We ran LDA on intermetallic Mg₃Y₆Al₂In (Immm) and found that its ΔEf is -0.4 eV/atom.
When intermetallic AgSc₂In (P4/mmm) is calculated with BEEF-vdW, the minimum optical phonon frequency ω_min at the Γ point (imaginary modes negative) is 35.22 cm⁻¹.